Calculated properties

| formula | symmetry | system | measured | theory | remark | result |
|---|---|---|---|---|---|---|
| Sb4S3Se3 | Pmn21 | - | - | LDA | doubtful: it includes the strain energy of another functional's geometry | enthalpy of formation -0.3 eV/atom |
| Pt3RuSi4Zr4 | No. 6 | As-for-Si substitution (AsSi) (site 2 of 4), on 1 of 8 sublattice sites | - | PBE | - | a 6.637 Å; b 3.937 Å; lattice parameter c 7.602 Å; average bond length at the dopant site (9 nearest neighbors) 2.718 Å; ΔV_atom/V_atom 0.617 % |
| WMoGe2Si2 | C2/m | (100) surface, 12.0 Å film | - | WC | - | DOS within ~0.2 eV of EF 0.554 states/eV per atom |
| hcp titanium (0001) | - | 11.6 Å thick film | work function 4.45 eV (hcp, (0001) face) | PBE | - | work function 4.5 eV |